1. gas-phase dissociative ionization e⁻ + TeH(NEt2) → TeH⁺ + NEt2 + 2 e⁻: B2GP-PLYP-D3(BJ)//ωB97X-D3(BJ) (remark: not checked against measurements) thermochemical onset at 0 K 10.63 eV
2. gas-phase ion-pair formation e⁻ + CrCp(OH) → CrCp⁺ + OH⁻ + e⁻: CCSD(T)//ωB97X-D3(BJ) (remark: not checked against measurements) thermochemical onset at 0 K 9.15 eV
3. the gas-phase dissociative electron attachment e⁻ + La(NEtMe)2(OH) → La(NEtMe)(OH)⁻ + NEtMe: B2GP-PLYP-D3(BJ)//ωB97X-D3(BJ) (remark: not checked against measurements) thermochemical onset at 0 K 2.84 eV
4. the gas-phase dissociative ionization e⁻ + Cr(OAc)3 → Cr(OAc)2 + OAc⁺ (rearranged) + 2 e⁻: r2SCAN-D4//ωB97X-D3(BJ) (remark: not checked against measurements) thermochemical onset at 0 K 11.71 eV
5. gas-phase dissociative electron attachment e⁻ + GaMe3(thf) → GaMe2(thf)⁻ (as loosely held pieces) + CH3, thf: tetrahydrofuran: PBE0-D3(BJ)//ωB97X-D3(BJ) (remark: not checked against measurements) thermochemical onset at 0 K 2.55 eV
6. the gas-phase dissociative ionization e⁻ + V(SMe)4 → V(SMe)3⁺ (rearranged) + SMe + 2 e⁻: B2GP-PLYP-D3(BJ)//ωB97X-D3(BJ) (remark: not checked against measurements; spin-contaminated) thermochemical onset at 0 K 10.19 eV
7. gas-phase dissociative electron attachment e⁻ + V(NtBu)H3 → V(NtBu)H2 + H⁻: CCSD(T)//ωB97X-D3(BJ) (remark: not checked against measurements; some of this molecule's thresholds have a large triples correction) thermochemical onset at 0 K 1.80 eV
8. the gas-phase dissociative ionization e⁻ + V(NHMe)4 → V(NHMe)3 + NHMe⁺ (rearranged) + 2 e⁻: PBE0-D3(BJ)//ωB97X-D3(BJ) (remark: not checked against measurements) thermochemical onset at 0 K 9.16 eV
9. gas-phase ion-pair formation e⁻ + LaCp2(SiH3) → LaCp2⁺ + SiH3⁻ + e⁻: PBE0-D3(BJ)//ωB97X-D3(BJ) (remark: not checked against measurements) thermochemical onset at 0 K 5.83 eV
10. gas-phase dissociative ionization e⁻ + Zr(OMe)3(SMe) → Zr(OMe)3 + SMe⁺ (rearranged) + 2 e⁻: ωB97M-V//ωB97X-D3(BJ) (remark: not checked against measurements) thermochemical onset at 0 K 11.48 eV
11. gas-phase dissociative ionization e⁻ + CuF(hfac) → CuF⁺ + hfac + 2 e⁻, hfac: hexafluoroacetylacetonato: ωB97M-V//ωB97X-D3(BJ) (remark: not checked against measurements) thermochemical onset at 0 K 13.55 eV
12. the gas-phase ion-pair formation e⁻ + Pt(CO)3(NMe3) → Pt(CO)2(NMe3)⁻ (as loosely held pieces) + CO⁺ + e⁻: r2SCAN-D4//ωB97X-D3(BJ) (remark: not checked against measurements) thermochemical onset at 0 K 14.11 eV
13. gas-phase dissociative electron attachment e⁻ + YCl2(NHtBu) → YCl(NHtBu) + Cl⁻: r2SCAN-D4//ωB97X-D3(BJ) (remark: not checked against measurements) thermochemical onset at 0 K 1.83 eV
14. electron-induced cleavage of a free Cr(CO)$_4$(N$_2$) molecule into neutral Cr(CO)$_3$(N$_2$), the CO⁺ fragment ion and 2 outgoing electrons: ωB97M-V//ωB97X-D3(BJ) thermochemical onset at 0 K 15.71 eV
15. the gas-phase dissociative electron attachment e⁻ + Hf(NH2)3(NMe2) → Hf(NH2)3 + NMe2⁻: CCSD(T)//ωB97X-D3(BJ) (remark: not checked against measurements) thermochemical onset at 0 K 3.58 eV
16. the gas-phase dissociative ionization e⁻ + HiPr-fmd → CH3CHNCHNHCH(CH3)2 + CH3⁺ + 2 e⁻, parent molecule: N,N'-diisopropylformamidine: CCSD(T)//ωB97X-D3(BJ) thermochemical onset at 0 K 13.14 eV